{"formula": "BaPt2Ge2", "sg": "P4/nmm", "xc": "r2SCAN+rVV10", "width of the spectral range with hyperbolic behavior [eV]": 0.00, "chroma in the L*a*b* color space": 10, "lightness in CIE L*a*b* colour space": 79, "a*": 1, "CIE b*": 10, "minimum plasma frequency over polarization directions [eV]": 2.77}
{"formula": "CaPt2Al2", "sg": "P4/nmm", "xc": "r²SCAN", "width of the spectral range with hyperbolic behavior [eV]": 0.00, "chroma in the L*a*b* color space": 9, "lightness in CIE L*a*b* colour space": 86, "a*": 0.00, "CIE b*": 9, "minimum plasma frequency over polarization directions [eV]": 3.35}
{"formula": "Ni2Be2Al", "sg": "I4/mmm", "xc": "r²SCAN", "width of the spectral range with hyperbolic behavior [eV]": 0.00, "chroma in the L*a*b* color space": 5, "lightness in CIE L*a*b* colour space": 75, "a*": 3, "CIE b*": 4, "minimum plasma frequency over polarization directions [eV]": 2.36}
{"formula": "Be3TiN3", "sg": "P-6m2", "xc": "r2SCAN+rVV10", "width of the spectral range with hyperbolic behavior [eV]": 0.00, "chroma in the L*a*b* color space": 0.00, "lightness in CIE L*a*b* colour space": 62, "a*": 0.00, "CIE b*": 0.00, "solar absorptance of a flat surface [%]": 73}